DFT results

formula; space group; system; method; DOS near E_F (about ±0.2 eV) [states/eV per atom]
MgZr; R-3m; (11-20)-oriented surface, 10.6 Å slab; DFT (PBEsol); 0.979